HSE06+D3(BJ) run on NbSe2 [P6_3/mmc, No. 194], Zn_Nb (site 1 of 2), sublattice concentration 1/12 (remark: doubtful: it includes the strain energy of another functional's geometry) finished: substitutional energy = 2.80 eV